Calculated properties

HSE06+BSE predicts that FeO6Sr2Ta in Fm-3m (remark: not the ground state) has a binding energy of the first direct exciton of 0.502 eV and a refractive index n at 589 nm with electron-hole interaction of 2.178.
HSE06+BSE gives BrCs3F2 in P-3m1 ((10-10) biaxial strain, ε = -3%) a binding energy of the first direct exciton of 0.802 eV, a lowest optically allowed excitonic transition energy of 4.726 eV and a refractive index n at 589 nm with electron-hole interaction of 1.715.
HSE06+BSE gives H2KO3PS in Cm a binding energy of the first direct exciton of 1.186 eV, a lowest optically allowed excitonic transition energy of 4.821 eV and a refractive index n at 589 nm with electron-hole interaction of 1.770.
HSE06+BSE predicts that F6LiRbZr in P312 has a binding energy of the first direct exciton of 3.890 eV, a lowest optically allowed excitonic transition energy of 6.322 eV and a refractive index n at 589 nm with electron-hole interaction of 1.496.
HSE06+BSE predicts that SrO2 in Pa-3 has a binding energy of the first direct exciton of 2.634 eV and a lowest optically allowed excitonic transition energy of 2.468 eV.
G0W0+BSE predicts that cubic magnesium fluorozirconate has a binding energy of the first direct exciton of 3.655 eV, a lowest optically allowed excitonic transition energy of 8.861 eV and a refractive index n at 589 nm with electron-hole interaction of 1.413.
HSE06+BSE gives anhydrous calcium sulfate in Cmcm a binding energy of the first direct exciton of 1.133 eV, a lowest optically allowed excitonic transition energy of 6.443 eV and a refractive index n at 589 nm with electron-hole interaction of 1.655. Experiment gives it a refractive index of 1.57 (anhydrous).
HSE06+BSE gives ordered Si0.5Ge0.5O2 in P1 (at 6 GPa) a binding energy of the first direct exciton of 0.995 eV, a lowest optically allowed excitonic transition energy of 5.659 eV and a refractive index n at 589 nm with electron-hole interaction of 1.750.
HSE06+BSE predicts that Ca2F6Hg in Immm ((001) biaxial strain, ε = +1.2%) has a binding energy of the first direct exciton of 1.699 eV and a refractive index n at 589 nm with electron-hole interaction of 1.657.
HSE06+BSE predicts that As2BaHfO8 in C2/m (at 8 GPa) has a binding energy of the first direct exciton of 0.830 eV, a lowest optically allowed excitonic transition energy of 5.156 eV and a refractive index n at 589 nm with electron-hole interaction of 1.913.
HSE06+BSE gives C3IN in P2_1/m (at 6 GPa) a binding energy of the first direct exciton of 0.775 eV and a refractive index n at 589 nm with electron-hole interaction of 2.534.
HSE06+BSE gives gallium orthoniobate in C2/m a binding energy of the first direct exciton of 1.010 eV, a lowest optically allowed excitonic transition energy of 4.671 eV and a refractive index n at 589 nm with electron-hole interaction of 2.154.
HSE06+BSE predicts that Al5N6Sc in P31m (in the unit cell of GaAl5N6) has a binding energy of the first direct exciton of 0.479 eV, a lowest optically allowed excitonic transition energy of 5.086 eV and a refractive index n at 589 nm with electron-hole interaction of 2.256.
HSE06+BSE predicts that tungsten(VI) oxytetrafluoride in I4 has a binding energy of the first direct exciton of 3.307 eV, a lowest optically allowed excitonic transition energy of 4.145 eV and a refractive index n at 589 nm with electron-hole interaction of 1.769.
HSE06+BSE gives CrLu2O6 in I-42m ([110]–[001] shear strain: +4.5%) (remark: doubtful) a binding energy of the first direct exciton of 1.666 eV and a lowest optically allowed excitonic transition energy of 3.254 eV.
HSE06+BSE gives BaMg2As2O8 in R-3 a binding energy of the first direct exciton of 0.888 eV and a refractive index n at 589 nm with electron-hole interaction of 1.821.
HSE06+BSE gives AuCl3CsK3 in Pm-3m ((111) biaxial strain, ε = +3%) a binding energy of the first direct exciton of 2.035 eV and a lowest optically allowed excitonic transition energy of 3.712 eV.
HSE06+BSE predicts that barium hexafluoroplumbate(IV) in R-3 has a binding energy of the first direct exciton of 2.136 eV, a lowest optically allowed excitonic transition energy of 3.706 eV and a refractive index n at 589 nm with electron-hole interaction of 1.732.
HSE06+BSE predicts that lanthanum sulfobromide in P4/nmm (remark: doubtful) has a binding energy of the first direct exciton of 0.602 eV, a lowest optically allowed excitonic transition energy of 3.291 eV and a refractive index n at 589 nm with electron-hole interaction of 2.433.
HSE06+BSE predicts that F2H3Na5 in C2/m has a binding energy of the first direct exciton of 1.285 eV, a lowest optically allowed excitonic transition energy of 4.715 eV and a refractive index n at 589 nm with electron-hole interaction of 1.780.
HSE06+BSE predicts that strontium acetylide in C2/m (in the unit cell of CaC2) has a binding energy of the first direct exciton of 0.648 eV and a refractive index n at 589 nm with electron-hole interaction of 2.095.
HSE06+BSE predicts that caesium hafnium chloride in Fm-3m has a binding energy of the first direct exciton of 1.910 eV, a lowest optically allowed excitonic transition energy of 4.108 eV and a refractive index n at 589 nm with electron-hole interaction of 1.868.
G0W0+BSE predicts that antimony(III) oxide fluoride in Pna2_1 has a binding energy of the first direct exciton of 0.840 eV, a lowest optically allowed excitonic transition energy of 4.692 eV and a refractive index n at 589 nm with electron-hole interaction of 2.029.
HSE06+BSE predicts that r-boron nitride (+2% [11-20] uniaxial strain) has a binding energy of the first direct exciton of 0.818 eV, a lowest optically allowed excitonic transition energy of 5.099 eV and a refractive index n at 589 nm with electron-hole interaction of 2.221. In experiments on unstrained BN (hexagonal, P63/mmc), the exciton binding energy is 150 meV (approximate). In experiments on unstrained BN (zincblende, F-43m), the refractive index is 2.1.
HSE06+BSE gives scandium orthoniobate in Pnc2 a binding energy of the first direct exciton of 0.545 eV, a lowest optically allowed excitonic transition energy of 4.382 eV and a refractive index n at 589 nm with electron-hole interaction of 2.362.
HSE06+BSE predicts that barium dioxide in Cmcm (-2.4% [010] uniaxial strain) has a binding energy of the first direct exciton of 1.761 eV and a refractive index n at 589 nm with electron-hole interaction of 1.901. When unstrained BaO2 (I4/mmm) is measured, the refractive index is 1.775 (at 589 nm, middle principal value).
HSE06+BSE predicts that FeOCl-type hafnium chloronitride has a binding energy of the first direct exciton of 0.434 eV, a lowest optically allowed excitonic transition energy of 2.827 eV and a refractive index n at 589 nm with electron-hole interaction of 2.380.
HSE06+BSE predicts that wolframite-type ScTaO4 in P2/c (+1.5% biaxial strain in the (010) plane, other dimensions held) has a binding energy of the first direct exciton of 0.613 eV, a lowest optically allowed excitonic transition energy of 5.190 eV and a refractive index n at 589 nm with electron-hole interaction of 2.262.
HSE06+BSE predicts that B2BaHfO6 in R-3c has a binding energy of the first direct exciton of 0.904 eV and a refractive index n at 589 nm with electron-hole interaction of 1.835.
HSE06+BSE predicts that CaSnAs2O8 in C2/m (on the lattice of CaSnP2O8) has a binding energy of the first direct exciton of 0.715 eV, a lowest optically allowed excitonic transition energy of 4.103 eV and a refractive index n at 589 nm with electron-hole interaction of 1.818.
HSE06+BSE predicts that As2LuO8Sc in I-4m2 ([001]–[100] shear strain: +4.5%) (remark: doubtful) has a binding energy of the first direct exciton of 0.661 eV and a refractive index n at 589 nm with electron-hole interaction of 1.975.
HSE06+BSE predicts that RbTlHfF6 in P312 has a binding energy of the first direct exciton of 1.764 eV, a lowest optically allowed excitonic transition energy of 4.542 eV and a refractive index n at 589 nm with electron-hole interaction of 1.665.